Simulation summary

indium orthovanadate-III; r2SCANh; calculated band gap 4.5 eV
monoclinic Ag2Ba4O7 (P2_1/c), temperature: 300; Boltzmann equation in the hybrid HSE06; mean lattice thermal conductivity at 300 K by the Boltzmann equation in HSE06 1.48 W/(m K); lattice thermal conductivity in its worst direction at 300 K by the Boltzmann equation in HSE06 1.33 W/(m K); ratio of the best direction's lattice thermal conductivity to the worst's at 300 K by the Boltzmann equation in HSE06 1.33; mean width of the phonons, as a share of their frequency, at 300 K by the Boltzmann equation in HSE06 6.51 %; share of the lattice thermal conductivity that is tunnelling between modes at 300 K by the Boltzmann equation in HSE06 23.85 %
hexagonal PdMgTb (P-62m); r2SCAN meta-GGA; width of the hyperbolic range of photon energy 0.00 eV; chroma C* 13; lightness L* 82; redness a* -4; yellowness b* 13; least plasma energy over polarisations 2.92 eV
tetragonal sodium tetrafluoroaurate(III) (NaAuF4) (I4/mcm), (100) face; r2SCAN meta-GGA; surface energy 0.2 J/m²